When KBaTa2O6 (No. 225) is calculated with r²SCAN, the lattice constant a is 8.084 Å, the density is 7.974 g/cm³ and the mean distance to the nearest neighbour is 2.189 Å.